Within TM, Sc₄P₃S in Cmmm (-1.6% biaxial strain in the (100) plane) is found to have a mean density of states in a window of roughly ±0.2 eV centred on EF of 0.210 states/eV per atom.

Within r2SCAN+rVV10, Pb2ZrTiO6 in Pmm2 (-0.75% biaxial strain in the (001) plane) is found to have a calculated band-gap energy of 2.68 eV.